[DFT-PBEsol] (101) surface of α-cristobalite SiO2 with 4.9 Q³ silanols/nm², band of the bend of OH bonded to Si (mixed with the motion of the slab's own bonds; the lower in wavenumber of 2 such; one mode per cell) at the reacting site after the step O-H* + SiH2I2 → O-SiH2I* + HI, A_cell = 1.6 nm² (remark: such values missed their lab check in r2SCAN+rVV10; the product may have lower forms; less sure, as it couples to atoms that were held): harmonic vibrational frequency = 808 cm-1
[r2SCAN+rVV10] (110)-oriented silicon with hydrogen surface termination outside the reaction site, loss peak (mostly the Si-H stretch of SiH bonded to three Si; the lower in wavenumber of 2 such) in the infrared difference spectrum (after less before, reacting groups only, field normal to the surface, 20 cm-1 line width) of the step SiHCl3(g) → SiHCl2* + Cl* (at two bonded surface atoms (bare Si and bare Si)), A_cell = 1.3 nm² (remark: the product may have lower forms): harmonic vibrational frequency = 2135 cm-1